First-principles data

1. Sn2Si7C (space group R3m), O substituting for C, 1 in 4: r²SCAN a 3.886 Å, c lattice constant 47.57 Å, mean distance between the dopant and the closest atom 1.704 Å, relative change in mean atomic volume 0.786 %
2. thortveitite-type In2Ge2O7 (space group C2/m), Li substituting for Ge, 1 in 6: HSE substitution energy 7.06 eV
3. Fe4ZnGa (space group #12), (100) face, 3.5 Å thick: HSE (remark: doubtful) vacuum work function 3.33 eV
4. BaMg9Al3 (space group #2), Va_Al^{×} (next to 2 Al and 8 Mg), periodic cell with 26 atoms: r²SCAN density of states within about 0.4 eV of the Fermi energy 0.389 states/eV per atom
5. In4Al3As4Sb3 (space group #44), Va_Al^{×} (site 1 of 3), periodic cell with 28 atoms: TASK calculated largest energy gap near the Fermi level 0.547 eV, calculated energy gap between occupied and unoccupied states 0.000 eV
6. Sc6CoAg2 (space group #38), Va_Ag^{×}, periodic cell with 27 atoms: r²SCAN (remark: doubtful: the result may have an error that comes from the set-up or the analysis) average outward movement of the atoms coordinating the defect site -0.041 Å
7. Mn2Pd6Ag (space group #12), (001) face, 7.8 Å thick: r²SCAN (remark: not the ground state) surface energy γ 1.87 J m-2
8. Na2PdH6 (space group #225), (111) face, 12.5 Å thick: HSE surface energy γ 0.17 J m-2
9. triiron aluminide (space group #63): PBEsol+DMFT largest long-lived d-shell local moment in the paramagnetic state 1.384 μ_B, largest instantaneous d-shell magnetic moment 2.138 μ_B, quasiparticle mass enhancement 3.392
10. Pt2Ag (space group #164), (10-10) face, 11.9 Å thick: optB88-vdW vacuum work function 5.44 eV
11. TiNiPt2Al2 (space group #6): r²SCAN a 3.864 Å, cell parameter along the b axis 3.918 Å, c lattice constant 5.922 Å, theoretical density 10.79 g/cm3, average nearest-neighbour interatomic distance 2.567 Å, average distance d_avg from Ni to the 12 nearest atoms 2.698 Å
12. Cs2CaZn2Se2S2 (space group C2/m): HSE B_0 26 GPa
13. NaAg2AlF6 (space group #148), Pb_Na, 1 out of 4: r2SCAN+SOC substitution energy 3.85 eV
14. CoPdNi5 (space group #160): EAM (force field) mean atomic volume 11.6 A^3/atom
15. AuAl8 (space group #139), (110) face, 12.0 Å thick: GGA-PBEsol calculated E_gap 0.00 eV
16. SnPtS2Te2 (space group #44): optPBE-vdW formation energy from the elements -0.30 eV/atom
17. Sc10Ga3Sb3 (space group #189): r²SCAN a 8.205 Å, c lattice constant 6.008 Å
18. Fr2TlAlF6 (space group #225), Zn_Al, 1 out of 4: GGA-PBEsol (remark: doubtful) total spin moment per cell 0.250 μ_B, maximum site-projected spin moment 0.028 μ_B
19. Co2Pt3Ni4 (space group #12): LDA (remark: doubtful: it includes the strain energy of another functional's geometry) formation energy from the elements -0.04 eV/atom
20. MgSc2Hf (space group R-3m), neutral Mg vacancy, 36-atom cell, from the pure elements: HSE (remark: doubtful: it includes the strain energy of another functional's geometry) E_f 1.64 eV
21. TiPd4 (space group #87), (001) face, 7.7 Å thick: BLYP calculated E_gap 0.00 eV
22. AgAu3Hg4Se3S (space group #1): PET-MAD-S 1.6 (machine-learned potential) Hill shear modulus 6.05 GPa, E_Hill 17.05 GPa, ω_max(Γ) of the simulation cell 322.4 cm⁻¹, excess enthalpy over a mechanical mixture of P-1 AgAu3Hg4S4 and P-1 AgAu3Hg4Se4 3.196 meV/atom, Voigt-Reuss-Hill Poisson ratio ν_VRH 0.410, longitudinal sound velocity v_l (polycrystalline) 2.063 km/s
23. Zr7TaC4 (space group #156): r2SCAN+SOC density of states within about 0.4 eV of the Fermi energy 0.740 states/eV per atom
24. Y2PdAuAl4 (space group #38): HSE density of states within about 0.4 eV of the Fermi energy 0.212 states/eV per atom
25. Mn2Sn3O8 (space group C2/m): N12 maximum site-projected spin moment 4.431 μ_B
26. ZrSn2Se3Te3 (space group #8): r2SCAN+D3(BJ) density of states within about 0.4 eV of the Fermi energy 0.189 states/eV per atom
27. SiP, neutral P vacancy in a sheet, 64-atom cell, P-rich: r2SCAN+D3(BJ) (remark: doubtful) E_f 3.10 eV
28. NbCo2Ni2Ag (space group Imm2): GGA-PBEsol mean atomic volume 12.2 A^3/atom
29. Sr2CuGe2O7 (space group #113), (100) face, 4.1 Å thick: r²SCAN net magnetization 0.08 μB/atom
30. CuAgB2F10 (space group #75): r²SCAN formation energy from the elements -2.38 eV/atom
31. CaGe2O5 (space group Pbam): PBEsol0 calculated largest energy gap near the Fermi level 5.863 eV, calculated energy gap between occupied and unoccupied states 5.863 eV
32. β-copper monoselenide, P_Se (4-fold site), 1 out of 18: LDA (remark: doubtful: it includes the strain energy of another functional's geometry) substitution energy 0.52 eV